First-principles data

Crystal & Symmetry & Case & Theory & Calculated smallest valence-to-conduction band gap at the same k-point [eV] & experiment \\
\hline
Sc2GaAlN4 & Imm2 & +0.5% [010] uniaxial strain & DFT-PBE & 0.768 & - \\
Y2Se2HI & Pmm2 & +3% biaxial strain in the (010) plane & HSE06@PBE & 1.357 & - \\
Sc3InN4 & I4/mmm & - & rVV10 & 0.719 & - \\
C & Fd-3m & - & DFT (LDA) & 5.567 & smallest direct gap 7.3 eV (diamond, Γ25'v to Γ15c) \\